According to PBEsol, a (11-20) slab of SrLaIr2Ga2 (P-3m1) (film 6.4 angstroms in thickness) has a surface formation energy of 1.22 J m-2.
At the BEEF-vdW level, a (001) slab of MgRuO4 (P2/c) (film 5.0 angstroms in thickness) (remark: doubtful: it includes the strain energy of another functional's geometry) shows a surface formation energy of 0.86 J m-2.
At the r2SCAN level, a (101) slab of Co2Pt3Cu (P4/mmm) (film 5.2 angstroms in thickness) shows a surface formation energy of 1.99 J m-2.
According to r2SCAN, a (010) slab of V3Mo (Cmcm) (film 12.6 angstroms in thickness) has a surface formation energy of 2.77 J m-2.
At the PET-OMAD-S (machine-learned potential) level, the (001) surface of HfPdSi (Pnma) (11.3 Å film) shows a surface formation energy of 2.36 J m-2.
According to PET-OMAD-S (machine-learned potential), a (110) slab of MgPd2Zn (P4/mmm) (film 8.3 angstroms in thickness) has a surface formation energy of 1.27 J m-2.
According to SCAN+rVV10, a (10-10) slab of MgScGa (P63/mmc) (film 8.2 angstroms in thickness) (remark: doubtful: it includes the strain energy of another functional's geometry) has a surface formation energy of 1.79 J m-2.
According to rMS-RPBEl, the (100) surface of YAu2Ga2 (I4/mmm) (6.0 Å film) (remark: doubtful: it includes the strain energy of another functional's geometry) has a surface formation energy of 1.16 J m-2.
At the SevenNet-l3i5 (machine-learned potential) level, a (100) slab of Hf2Ni2Sn (P42/mnm) (film 3.5 angstroms in thickness) shows a surface formation energy of 1.41 J m-2.
According to WC, the (100) surface of CaFeNiAs2 (I-4m2) (7.9 Å film) (remark: not the ground state; doubtful: it includes the strain energy of another functional's geometry) has a surface formation energy of 1.37 J m-2.
According to r2SCAN, a (11-20) slab of PrAlH6 (R-3m) (film 6.3 angstroms in thickness) (remark: doubtful: it includes the strain energy of another functional's geometry) has a surface formation energy of 0.46 J m-2.
At the HSE06 level, the (001) surface of BaCuAs (P213) (6.6 Å film) shows a surface formation energy of 0.58 J m-2.
At the SevenNet-l3i5 (machine-learned potential) level, a (11-20) slab of IrNiSi4 (R-3m) (film 7.8 angstroms in thickness) shows a surface formation energy of 1.16 J m-2.
According to PBEsol, a (110) slab of Ag3Al7 (C2/m) (film 8.7 angstroms in thickness) has a surface formation energy of 0.97 J m-2.
At the r2SCAN+SOC level, a (100) slab of YTaAl (P4/nmm) (film 8.1 angstroms in thickness) (remark: doubtful: it includes the strain energy of another functional's geometry) shows a surface formation energy of 1.71 J m-2.
At the PET-OMat-S (machine-learned potential) level, the (110) surface of ErAg2In (Fm-3m) (4.9 Å film) shows a surface formation energy of 0.88 J m-2.
According to r2SCAN, a (100) slab of Sc2InN3 (P4/nmm) (film 4.8 angstroms in thickness) has a surface formation energy of 2.79 J m-2.
According to HSE06, a (010) slab of Zr2CoSi (Pmc21) (film 15.9 angstroms in thickness) (remark: doubtful: it includes the strain energy of another functional's geometry) has a surface formation energy of 2.11 J m-2.
According to PBEsol+D3(BJ), a (010) slab of SrSnS2 (P21/m) (film 10.4 angstroms in thickness) (remark: doubtful: it includes the strain energy of another functional's geometry) has a surface formation energy of 1.03 J m-2.
According to r2SCAN+rVV10, a (100) slab of W8Cr (I4/mmm) (film 9.4 angstroms in thickness) has a surface formation energy of 4.53 J m-2.
At the HISS+SOC level, a (010) slab of SnGeBi2Se5 (Cm) (film 11.6 angstroms in thickness) (remark: doubtful: it includes the strain energy of another functional's geometry) shows a surface formation energy of 0.06 J m-2.
At the PBEsol level, the (10-10) surface of Hf6ZnSn2 (P-62m) (13.2 Å film) shows a surface formation energy of 1.97 J m-2.
At the r2SCAN+SOC level, a (100) slab of ScTa2Ru (Immm) (film 9.5 angstroms in thickness) shows a surface formation energy of 2.65 J m-2.
According to r2SCAN, a (10-10) slab of RhIn2 (P-62m) (film 6.4 angstroms in thickness) has a surface formation energy of 1.09 J m-2.